DFT results

r2SCAN + SOC run on monoclinic Y₂TiVO₆ (P2₁/c) finished: orbital moments (spins along a, Ti) = -0.001 μB, orbital moments (spins along a, V) = -0.025 μB, orbital moments (spins along [0.97 0 1], Ti) = -0.005 μB, orbital moments (spins along [0.97 0 1], V) = -0.025 μB
r2SCAN + SOC run on GdSeF (P4/nmm) finished: orbital moments (spins along [0 0.35 1], Gd) = 0.018 μB, orbital moments (spins along a, Gd) = 0.017 μB
r2SCAN + SOC run on rhombohedral CoIr (R-3m) finished: orbital moments (spins along c, Ir) = 0.015 μB, orbital moments (spins along a, Co) = 0.074 μB, orbital moments (spins along a, Ir) = 0.066 μB
r2SCAN + SOC run on hexagonal La₃FeAl₃Si₂ (P-62m) finished: orbital moments (spins along c, La) = -0.006 μB, orbital moments (spins along c, Fe) = 0.053 μB, orbital moments (spins along b, Fe) = 0.050 μB
r2SCAN + SOC run on tetragonal Ti₂MnFe (P4/mmm) finished: orbital moments (spins along c, Ti) = -0.014 μB, orbital moments (spins along c, Mn) = 0.009 μB, orbital moments (spins along c, Fe) = 0.031 μB, orbital moments (spins along a, Ti) = -0.015 μB, orbital moments (spins along a, Mn) = 0.011 μB, orbital moments (spins along a, Fe) = 0.032 μB
r2SCAN + SOC run on monoclinic CoCrSe₄ (C2/m) finished: orbital moments (spins along [1 0 0.77], Co) = 0.016 μB, orbital moments (spins along [1 0 0.77], Cr) = -0.011 μB, orbital moments (spins along b, Co) = 0.013 μB, orbital moments (spins along b, Cr) = -0.010 μB
r2SCAN + SOC run on tetragonal Hf₂FeCo₂IrAl₂ (P-4m2) finished: orbital moments (spins along [1 −1 0], Fe) = 0.017 μB, orbital moments (spins along [1 −1 0], Ir) = 0.012 μB, orbital moments (spins along c, Fe) = 0.014 μB, orbital moments (spins along c, Ir) = 0.011 μB
r2SCAN + SOC run on monoclinic Mn₂Pd₃Cu₂ (C2/m) finished: orbital moments (spins along [−0.95 0 1], Mn) = 0.013 μB, orbital moments (spins along [−0.95 0 1], Cu) = 0.002 μB, orbital moments (spins along b, Mn) = 0.013 μB
r2SCAN + SOC run on monoclinic RbFeRu₂O₈ (C2/m) finished: orbital moments (spins along [1 0 −0.61], Fe) = 0.041 μB, orbital moments (spins along [1 0 −0.61], Ru) = -0.046 μB
r2SCAN + SOC run on trigonal MgIrAsO₆ (P-31c) finished: orbital moments (spins along c, O) = 0.008 μB, orbital moments (spins along [1 −1 0], O) = 0.013 μB
r2SCAN + SOC run on hexagonal FeCoPt (P6₃/mmc) finished: orbital moments (spins along c, Fe) = 0.071 μB, orbital moments (spins along c, Co) = 0.036 μB, orbital moments (spins along a, Fe) = 0.073 μB, orbital moments (spins along a, Co) = 0.061 μB, orbital moments (spins along a, Pt) = 0.072 μB
r2SCAN + SOC run on tetragonal TaMn₂Pt (P4/mmm) finished: orbital moments (spins along c, Mn) = 0.033 μB, orbital moments (spins along c, Pt) = 0.033 μB, orbital moments (spins along a, Ta) = -0.070 μB, orbital moments (spins along a, Mn) = 0.028 μB, orbital moments (spins along a, Pt) = 0.030 μB
r2SCAN + SOC run on tetragonal BaMn₂Sb₂ (I4/mmm) finished: orbital moments (spins along c, Mn) = 0.032 μB, orbital moments (spins along a, Mn) = 0.025 μB
r2SCAN + SOC run on tetragonal PdPt (I4₁/amd) finished: orbital moments (spins along c, Pd) = -0.004 μB, orbital moments (spins along c, Pt) = 0.152 μB, orbital moments (spins along a, Pd) = -0.013 μB, orbital moments (spins along a, Pt) = 0.170 μB
r2SCAN + SOC run on triclinic YBi₂MnO₆ (P1) finished: orbital moments (spins along [0.71 0.60 1], Mn) = -0.026 μB, orbital moments (spins along [1 −0.06 −0.40], Mn) = -0.004 μB
r2SCAN + SOC run on WFeRhIr (I-4m2) finished: orbital moments (spins along a, Rh) = 0.006 μB, orbital moments (spins along a, Ir) = 0.012 μB
r2SCAN + SOC run on Fe2Ni9Al (P4/mmm) finished: orbital moments (spins along c, Fe) = 0.051 μB, orbital moments (spins along a, Fe) = 0.049 μB
r2SCAN + SOC run on V2Pd9In (P4/mmm) finished: orbital moments (spins along c, V) = 0.003 μB, orbital moments (spins along a, V) = 0.007 μB
r2SCAN + SOC run on trigonal Cs₂CaMnBr₆ (P-3m1) finished: orbital moments (spins along a, Mn) = 0.013 μB, orbital moments (spins along [0.50 1 0.02], Mn) = 0.013 μB
r2SCAN + SOC run on 1T-VS₂ (P-3m1) finished: orbital moments (spins along c, S) = 0.002 μB, orbital moments (spins along b, S) = 0.002 μB
r2SCAN + SOC run on tetragonal ScFeRh₂ (P4/mmm) finished: orbital moments (spins along c, Fe) = 0.049 μB, orbital moments (spins along a, Fe) = 0.060 μB
r2SCAN + SOC run on triclinic SrPb₂CrF₈ (P-1) finished: orbital moments (spins along [1 0.67 0.28], Cr) = -0.036 μB, orbital moments (spins along [−0.77 1 −0.44], Cr) = -0.010 μB
r2SCAN + SOC run on tetragonal LuMn₄Al₈ (I4/mmm) finished: orbital moments (spins along c, Mn) = 0.023 μB, orbital moments (spins along a, Mn) = 0.016 μB
r2SCAN + SOC run on orthorhombic CuNiPtS₄ (Imma) finished: orbital moments (spins along b, Cu) = 0.004 μB, orbital moments (spins along b, Ni) = 0.053 μB
r2SCAN + SOC run on rhombohedral V₂Te₃ (R-3c) finished: orbital moments (spins along c, Te) = 0.025 μB, orbital moments (spins along a, Te) = 0.023 μB
r2SCAN + SOC run on tetragonal Rb₂TlFeO₄ (I-4) finished: orbital moments (spins along c, Fe) = 0.011 μB, orbital moments (spins along a, Fe) = 0.014 μB
r2SCAN + SOC run on trigonal Tl₃Cd₂MnCl₉ (P-3m1) finished: orbital moments (spins along a, Mn) = 0.004 μB, orbital moments (spins along [−0.12 −0.25 1], Mn) = 0.004 μB
r2SCAN + SOC run on rhombohedral Mg₂FeNbO₆ (R3) finished: orbital moments (spins along c, Fe) = 0.015 μB, orbital moments (spins along a, Fe) = 0.015 μB
r2SCAN + SOC run on tetragonal HfRhPt₆ (P4/mmm) finished: orbital moments (spins along c, Rh) = 0.056 μB, orbital moments (spins along a, Hf) = -0.005 μB, orbital moments (spins along a, Rh) = 0.106 μB
r2SCAN + SOC run on trigonal Ba₃Fe₂WO₉ (P-3m1) finished: orbital moments (spins along c, Fe) = 0.020 μB, orbital moments (spins along a, Fe) = 0.019 μB
r2SCAN + SOC run on Pd9Pt2Zn (P4/mmm) finished: orbital moments (spins along c, Pt) = 0.119 μB, orbital moments (spins along a, Pt) = 0.165 μB
r2SCAN + SOC run on TaVPt2 (Cmmm) finished: orbital moments (spins along [1 −0.03 0], V) = 0.020 μB, orbital moments (spins along [0.07 1 0], V) = -0.025 μB